V5RuGe2 (space group P-4m2, #115) was studied in DFT (PBEsol), where its ΔE_f equals -0.48 eV atom⁻¹.
Within MS1, Sc4BiAs2Te (space group Cmmm, #65) is found to have a ΔE_f of -1.15 eV atom⁻¹.
Sc5AgSe8 (space group F-43m, #216) was studied in DFT (PBEsol), where its reciprocal of the direction-averaged inverse hole effective mass equals 0.612 m0, its modulus of rigidity (Hill average) equals 15.76 GPa, its Young's modulus (Voigt–Reuss–Hill average) equals 43.79 GPa, its elastic tensor component C11 equals 79.41 GPa, its elastic tensor component C12 equals 59.22 GPa and its elastic tensor component C44 equals 21.24 GPa.
MgZnSe2 (space group R3m) was studied in GAM, where its theoretical lowest direct band-gap energy E_dir equals 1.592 eV.